Calculated properties

According to a collision-limit estimate on ωB97M-V//PBE0-D3(BJ), the gas-phase reaction Nb(tBu)Cl4 → NbCl4 + tBu (remark: not checked against measurements) has a log10 of an upper bound on the high-pressure rate constant in s⁻¹ (200 °C) of 8.1, a log10 of an upper bound on the high-pressure rate constant in s⁻¹ (300 °C) of 10.1 and a log10 of an upper bound on the high-pressure rate constant in s⁻¹ (400 °C) of 11.5.
According to PBEsol, the band of the bend of GeH bonded to two Ge (the higher in wavenumber of 2 such; one mode per cell) at the reacting site after the step GeH3* → GeH* + H2(g) (at the two atoms of one dimer (Ge-GeH3 and Ge-H)) on Ge(001)-(2×1) surface terminated with hydrogen except at the reaction site (slab model with a cell area of 2.6 nm²) (remark: not checked against measurements; the product may have lower forms; rough, from few k-points) has an infrared intensity (per cell, summed over both in-plane directions) of 440 km/mol.